Calculated properties

## Zr3TaN2 [Cmcm, orthorhombic]
DFT-r2SCAN results
spectral reflectance R(λ) at 450 nm: 48 %
spectral reflectance R(λ) at 550 nm: 47 %
spectral reflectance R(λ) at 633 nm: 44 %
spectral reflectance R(λ) at 650 nm: 44 %

## Mg3Ag [P63/mmc, hexagonal]
DFT-r2SCAN results
spectral reflectance R(λ) at 450 nm: 82 %
spectral reflectance R(λ) at 550 nm: 76 %
spectral reflectance R(λ) at 633 nm: 80 %
spectral reflectance R(λ) at 650 nm: 82 %

## BaRhAuBi2 [P21/m, monoclinic]
r²SCAN+rVV10 results
spectral reflectance R(λ) at 450 nm: 41 %
spectral reflectance R(λ) at 550 nm: 48 %
spectral reflectance R(λ) at 633 nm: 53 %
spectral reflectance R(λ) at 650 nm: 53 %

## Ti4NiRu [P4/mmm]
DFT-r2SCAN results
spectral reflectance R(λ) at 450 nm: 54 %
spectral reflectance R(λ) at 550 nm: 57 %
spectral reflectance R(λ) at 633 nm: 57 %
spectral reflectance R(λ) at 650 nm: 57 %

## Ti2Cr3Si [P63/mmc]
DFT-r2SCAN results
spectral reflectance R(λ) at 450 nm: 57 %
spectral reflectance R(λ) at 550 nm: 63 %
spectral reflectance R(λ) at 633 nm: 62 %
spectral reflectance R(λ) at 650 nm: 62 %

## SrAgZn3 [Cmcm]
DFT-r2SCAN results
spectral reflectance R(λ) at 450 nm: 72 %
spectral reflectance R(λ) at 550 nm: 73 %
spectral reflectance R(λ) at 633 nm: 77 %
spectral reflectance R(λ) at 650 nm: 77 %

## LaNi3 [R-3m, rhombohedral]
DFT-r2SCAN results
spectral reflectance R(λ) at 450 nm: 55 %
spectral reflectance R(λ) at 550 nm: 52 %
spectral reflectance R(λ) at 633 nm: 56 %
spectral reflectance R(λ) at 650 nm: 57 %

## WGeAs [C2/m, monoclinic]
DFT-r2SCAN results
spectral reflectance R(λ) at 450 nm: 47 %
spectral reflectance R(λ) at 550 nm: 47 %
spectral reflectance R(λ) at 633 nm: 44 %
spectral reflectance R(λ) at 650 nm: 44 %

## Sr2Pd4Ga3Sn [P-4m2, tetragonal]
DFT-r2SCAN results
spectral reflectance R(λ) at 450 nm: 53 %
spectral reflectance R(λ) at 550 nm: 70 %
spectral reflectance R(λ) at 633 nm: 75 %
spectral reflectance R(λ) at 650 nm: 76 %

## VWRuPt [Pmmm, orthorhombic]
DFT-r2SCAN results
spectral reflectance R(λ) at 450 nm: 60 %
spectral reflectance R(λ) at 550 nm: 62 %
spectral reflectance R(λ) at 633 nm: 64 %
spectral reflectance R(λ) at 650 nm: 64 %

## Th5Sn3 [P63/mcm]
DFT-r2SCAN results
spectral reflectance R(λ) at 450 nm: 54 %
spectral reflectance R(λ) at 550 nm: 57 %
spectral reflectance R(λ) at 633 nm: 57 %
spectral reflectance R(λ) at 650 nm: 58 %

## Ag3Sn [Imm2, orthorhombic]
DFT-r2SCAN results
spectral reflectance R(λ) at 450 nm: 71 %
spectral reflectance R(λ) at 550 nm: 77 %
spectral reflectance R(λ) at 633 nm: 77 %
spectral reflectance R(λ) at 650 nm: 76 %